Calculations on the reaction [C5H7O2]* + RuO4 → [C5H7O2]O2RuO2* at a full inhibitor layer of acetylacetone (enol) (bound by Hacac + NH2* → C5H7O2* + NH3; 3.4 per nm²), less one molecule per cell, on NH2/NH-terminated amorphous Si3N4 (4.3 NH2/nm², 4.3 NH/nm²) (1.16 nm² cell) with optB88-vdW//r2SCAN+rVV10 (remark: not checked against measurements; an unconfirmed saddle; its edge-sharing tetrahedra may be unusually reactive; one patch of a glass that a learned potential made; the slab has a lower form) yield a TS energy relative to separated reactants of -0.36 eV and an activation barrier from the adsorbed state of 0.33 eV.
With ωB97M-V//r2SCAN+rVV10, we obtain for the reaction O-[C3H9Si]* + RuCp2 → O-Ru(C5H5)* + [C3H9Si]C5H5 (RuCp2 = bis(cyclopentadienyl)ruthenium) at a full inhibitor layer of (dimethylamino)trimethylsilane (bound by SiMe3(NMe2) + H* → SiC3H9* + C2H7N; 2.8 per nm²), less one molecule per cell, on amorphous SiO2 with 4.1 OH/nm² (1.45 nm² cell) (remark: not checked against measurements; a higher saddle may lie on the way; an unconfirmed saddle; one patch of a glass that a learned potential made; the slab has a lower form) a TS energy relative to separated reactants of 3.39 eV and an activation barrier from the adsorbed state of 4.16 eV.
Calculations on the reaction [C7H5O]* + Mo(CO)6 → [C7H5O]Mo(CO)5* + CO at a full inhibitor layer of benzaldehyde (bound by benzaldehyde → C7H5O* + ½ H2; 2.0 per nm²) on bare (110) face of tungsten (1.48 nm² cell) with optB88-vdW//r2SCAN+rVV10 (remark: not checked against measurements) yield a TS energy relative to separated reactants of 0.81 eV, an activation barrier from the adsorbed state of 1.30 eV, a reaction energy before product desorption, relative to the separated reactants of 0.13 eV and a net reaction energy with reactants and products at infinite separation of 0.35 eV.
Calculations on the reaction O-[C3H9Si]* + AlMe2(OiPr) → O-AlMe(OiPr)* + [C3H9Si]Me (AlMe2(OiPr) = isopropoxodimethylaluminium) at a full inhibitor layer of (dimethylamino)trimethylsilane (bound by SiMe3(NMe2) + H* → SiC3H9* + C2H7N; 2.7 per nm²) on amorphous Al2O3 with 7.2 OH/nm² (1.11 nm² cell) with optB88-vdW//r2SCAN+rVV10 (remark: not checked against measurements; one patch of a glass that a learned potential made; the slab has a lower form) yield a TS energy relative to separated reactants of 0.14 eV, an activation barrier from the adsorbed state of 1.51 eV, a reaction energy before product desorption, relative to the separated reactants of -0.94 eV and a net reaction energy with reactants and products at infinite separation of -0.51 eV.